Simulation summary

Within SevenNet-l3i5 (machine-learned potential), SmPtSi3 (space group I4mm) (-1.5% biaxial strain in the (001) plane) is found to have an atomic volume of 17.7 Å^3/atom.
HfNbTi2Si4 (space group Pmm2) was studied in DFT-PBE, where its maximum distance from Ti to its first-shell neighbors equals 3.093 Å.